First-principles data

the gas-phase dissociative electron attachment e⁻ + InMe2(NC4H8) → InMe2⁻ + NC4H8 (ligand: pyrrolidino) was studied in PBE0-D3(BJ)//ωB97X-D3(BJ) (remark: not checked against measurements), where its thermochemical onset at 0 K equals 1.33 eV.
Within ωB97M-V//ωB97X-D3(BJ), CH2⁻ formation by electron attachment to gas-phase CH2Cl with loss of a neutral chlorine atom (remark: not checked against measurements) is found to have a thermochemical onset at 0 K of 3.45 eV.
the gas-phase dissociative ionization e⁻ + Sn(SiH3)3 → Sn(SiH3)2⁺ (rearranged) + SiH3 + 2 e⁻ was studied in ωB97M-V//ωB97X-D3(BJ) (remark: not checked against measurements), where its thermochemical onset at 0 K equals 9.37 eV.
dissociative electron ionisation of an isolated GaH2I molecule giving neutral GaH2, I⁺ and 2 outgoing electrons was studied in B2GP-PLYP-D3(BJ)//ωB97X-D3(BJ) (remark: not checked against measurements), where its thermochemical onset at 0 K equals 13.59 eV.
the reaction SnCl4(PH3)(g) + e⁻ → SnCl3(PH3)⁺(g) + Cl(g) + 2e⁻ was studied in PBE0-D3(BJ)//ωB97X-D3(BJ) (remark: not checked against measurements), where its thermochemical onset at 0 K equals 10.34 eV.
the gas-phase dissociative ionization e⁻ + AlCl2(OMe) → AlCl(OMe) + Cl⁺ + 2 e⁻ was studied in ωB97M-V//ωB97X-D3(BJ) (remark: not checked against measurements), where its thermochemical onset at 0 K equals 18.10 eV.
the electron-impact fragmentation of PbOF2 gas into the cation PbF2⁺ and the atomic anion O⁻ was studied in PBE0-D3(BJ)//ωB97X-D3(BJ) (remark: not checked against measurements), where its thermochemical onset at 0 K equals 10.36 eV.
the gas-phase dissociative electron attachment e⁻ + InMe2(CH2SiMe3) → InMe(CH2SiMe3) + CH3⁻ was studied in PBE0-D3(BJ)//ωB97X-D3(BJ) (remark: not checked against measurements), where its thermochemical onset at 0 K equals 2.66 eV.
Within ωB97M-V//ωB97X-D3(BJ), the gas-phase dissociative electron attachment e⁻ + GeMe3(OAc) → GeMe3⁻ + OAc (remark: not checked against measurements) is found to have a thermochemical onset at 0 K of 3.29 eV.
the gas-phase dissociative electron attachment e⁻ + GaH2(NEtMe) → GaH(NEtMe)⁻ + H was studied in r2SCAN-D4//ωB97X-D3(BJ) (remark: not checked against measurements), where its thermochemical onset at 0 K equals 2.10 eV.
Within CCSD(T)//ωB97X-D3(BJ), the gas-phase dissociative ionization e⁻ + SiH2(PMe3) → SiH(PMe3) + H⁺ + 2 e⁻ (remark: not checked against measurements) is found to have a thermochemical onset at 0 K of 16.82 eV.
Within B2GP-PLYP-D3(BJ)//ωB97X-D3(BJ), the gas-phase dissociative electron attachment e⁻ + PhNO2 → Ph + NO2⁻ (parent molecule: nitrobenzene) (remark: not checked against measurements) is found to have a thermochemical onset at 0 K of 0.94 eV.
Within r2SCAN-D4//ωB97X-D3(BJ), the electron-impact fragmentation of MoF2Cl4 gas into the cation MoF2Cl3⁺ and the atomic anion Cl⁻ (remark: not checked against measurements) is found to have a thermochemical onset at 0 K of 7.37 eV.
the gas-phase dissociative ionization e⁻ + BCl3(py) → BCl3⁺ + pyridine + 2 e⁻ (py: pyridine) was studied in B2GP-PLYP-D3(BJ)//ωB97X-D3(BJ) (remark: not checked against measurements), where its thermochemical onset at 0 K equals 12.55 eV.
Within r2SCAN-D4//ωB97X-D3(BJ), dissociative electron ionisation of isolated VO(OH)2 (products: VO(OH), OH⁺, 2 e⁻) (remark: not checked against measurements) is found to have a thermochemical onset at 0 K of 18.10 eV.
the gas-phase dissociative ionization e⁻ + IrCp(NCMe) → IrCp⁺ + MeCN + 2 e⁻ (NCMe: acetonitrile) was studied in B2GP-PLYP-D3(BJ)//ωB97X-D3(BJ) (remark: not checked against measurements), where its thermochemical onset at 0 K equals 8.25 eV.
Within B2GP-PLYP-D3(BJ)//ωB97X-D3(BJ), the neutral Cl-loss channel leading to the loose ion–neutral complex [SiCl·THF]⁻ in gas-phase DEA to SiCl2·THF (thf: tetrahydrofuran) (remark: not checked against measurements) is found to have a thermochemical onset at 0 K of 3.74 eV.
the NH2⁻ + AlCl(NH2) fragmentation channel in DEA to gaseous AlCl(NH2)2 was studied in B2GP-PLYP-D3(BJ)//ωB97X-D3(BJ) (remark: not checked against measurements), where its thermochemical onset at 0 K equals 3.89 eV.
Within r2SCAN-D4//ωB97X-D3(BJ), the gas-phase dissociative electron attachment e⁻ + nacnac → CH3NC(CH3)CHC(CH3)NCH2 + H⁻ (parent molecule: the neutral radical of the N,N'-dimethyl-2,4-pentanediiminato ligand) (remark: not checked against measurements) is found to have a thermochemical onset at 0 K of 1.63 eV.
Within CCSD(T)//ωB97X-D3(BJ), the gas-phase dissociative ionization e⁻ + InMe2(SiH3) → InMe(SiH3)⁺ + CH3 + 2 e⁻ (remark: not checked against measurements) is found to have a thermochemical onset at 0 K of 8.59 eV.
the gas-phase dissociative electron attachment e⁻ + Si(NMe2)(OMe)3 → Si(OMe)3⁻ + NMe2 was studied in B2GP-PLYP-D3(BJ)//ωB97X-D3(BJ) (remark: not checked against measurements), where its thermochemical onset at 0 K equals 3.06 eV.
the gas-phase dissociative electron attachment e⁻ + TiCl4(PH3) → TiCl3(PH3) + Cl⁻ was studied in ωB97M-V//ωB97X-D3(BJ) (remark: not checked against measurements), where its thermochemical onset at 0 K equals -0.54 eV.
Within PBE0-D3(BJ)//ωB97X-D3(BJ), the gas-phase ion-pair formation e⁻ + TaEtCl3 → TaCl3⁻ + C2H5⁺ + e⁻ (remark: not checked against measurements; a ground state's spin is unsure) is found to have a thermochemical onset at 0 K of 9.47 eV.
dissociative electron ionisation of an isolated CF2ICF2I molecule giving neutral CF2ICFI, F⁺ and 2 outgoing electrons (parent molecule: tetrafluoro-1,2-diiodoethane) was studied in r2SCAN-D4//ωB97X-D3(BJ), where its thermochemical onset at 0 K equals 22.17 eV.
Within PBE0-D3(BJ)//ωB97X-D3(BJ), the gas-phase dissociative ionization e⁻ + Rh(EtCp)2 → Rh(EtCp)⁺ + EtCp + 2 e⁻ (remark: not checked against measurements) is found to have a thermochemical onset at 0 K of 10.02 eV.
Within PBE0-D3(BJ)//ωB97X-D3(BJ), the gas-phase dissociative electron attachment e⁻ + TaCl4Br → TaCl4 + Br⁻ (remark: not checked against measurements) is found to have a thermochemical onset at 0 K of -0.29 eV.
the gas-phase dissociative ionization e⁻ + isoprene → CH2CHC(CH2)2 + H⁺ + 2 e⁻ (parent molecule: 2-methyl-1,3-butadiene) was studied in ωB97M-V//ωB97X-D3(BJ), where its thermochemical onset at 0 K equals 17.27 eV.
Within B2GP-PLYP-D3(BJ)//ωB97X-D3(BJ), the electron-induced heterolysis PH2(SH) → PH2⁺ + SH⁻ in the gas phase (remark: not checked against measurements) is found to have a thermochemical onset at 0 K of 10.32 eV.
the gas-phase ion-pair formation e⁻ + SiH3(CH2SiMe3) → SiH2(CH2SiMe3)⁺ (rearranged) + H⁻ + e⁻ was studied in B2GP-PLYP-D3(BJ)//ωB97X-D3(BJ) (remark: not checked against measurements), where its thermochemical onset at 0 K equals 9.38 eV.
Within B2GP-PLYP-D3(BJ)//ωB97X-D3(BJ), the gas-phase dissociative electron attachment e⁻ + WO2(NH2)2 → WO2(NH2) + NH2⁻ (remark: not checked against measurements) is found to have a thermochemical onset at 0 K of 3.74 eV.
Within PBE0-D3(BJ)//ωB97X-D3(BJ), the reaction CHF2CHF(g) + e⁻ → C2HF3(g) + H⁻(g) (parent molecule: 1,2,2-trifluoroethyl radical) (remark: not checked against measurements) is found to have a thermochemical onset at 0 K of 1.28 eV.
the gas-phase ion-pair formation e⁻ + SnHI2 → SnI2⁺ (rearranged) + H⁻ + e⁻ was studied in ωB97M-V//ωB97X-D3(BJ) (remark: not checked against measurements), where its thermochemical onset at 0 K equals 9.23 eV.